Calculated properties

The band of the Si-N stretch of N bonded to two C and Si (mixed with the motion of the slab's own bonds; one mode per cell) at the reacting site after the step Si-H* + Hf(NEtMe)4 → Si-NEtMe* + HfH(NEtMe)3 on H–Si(100)(2×1) with one Si–H bond per dimer atom (cell area 1.2 nm²) was studied in GGA-PBEsol (remark: not checked against measurements; the product may have lower forms; rough, from few k-points), where its total in-plane IR intensity per cell (both components added) equals 12 km/mol.